According to an independent-particle absorption spectrum (r2SCAN, shifted to HSE06's gap), La₂Sn₂O₇ pyrochlore (gap: HSE06, wavelength: 589, thickness: 500) has a theoretical energy of the absorption threshold above the fundamental gap of 0.49 eV, an index of refraction n for 589 nm light of 2.02 and a birefringence value (Δn) at λ = 589 nm of 0.000.